CdSb2 (Pna21)
functional: r2SCAN and r2SCAN+rVV10
highest LO frequency of the IR-active modes: 186 cm^-1

rhombohedral Ba6Y2W3O18 (No. 166)
functional: DFT-r2SCAN
static εr: 31.7

AgB3O5 (Pna21), at 600 K
functional: DFT-r2SCAN
lattice contribution to the thermal conductivity: 1.9 W/m·K
lattice thermal conductivity κl in the absence of isotopic disorder: 2.0 W/m·K
lattice thermal conductivity at a grain size of 100 nm: 1.9 W/m·K
lattice thermal diffusivity: 0.54 mm²/s
CV/V: 3.58 MJ/(m³ K)
mode-heat-capacity-weighted average anharmonic linewidth as a percentage of frequency: 3.7

ZrCl3 (C2/m), at 600 K
functional: r2SCAN+rVV10
cutoff frequency for 50% of the phonon heat transport in 100 nm grains: 43 cm^-1
cutoff frequency for 90% of the phonon heat transport in 100 nm grains: 116 cm^-1

tetragonal Zr2FePdBi2 (No. 122), evaluated at temperature T = 600 K
functional: DFT-r2SCAN
percentage ratio of third-order to harmonic forces under classical thermal sampling: 19
percent of heat-carrying phonon scattering due to four-phonon processes: 6
percentage of lattice thermal conductivity from wave-like tunnelling: 7

MnCo2 (P-3m1)
functional: DFT-r2SCAN
u_rms,∥c(Mn, 298 K): 0.058 Å
u_rms,⊥c(Mn, 298 K): 0.068 Å
u_rms,∥c(Co, 298 K): 0.069 Å
u_rms,⊥c(Co, 298 K): 0.065 Å

orthorhombic Mg5Se4S (No. 71)
functional: DFT-r2SCAN
Fröhlich polaron coupling constant for holes: 2.09
binding energy E_pol of a hole polaron: 86 meV
effective mass of the hole polaron: 1.1 mₑ
averaged LO-phonon energy ELO: 40 meV

rhombohedral perovskite LaCuO3, evaluated at temperature T = 300 K
functional: DFT-r2SCAN
a-axis phonon thermal conductivity κph: 2.9 W/m·K
lattice thermal conductivity along the b axis: 2.9 W/m·K
κph ∥ c: 4.0 W/m·K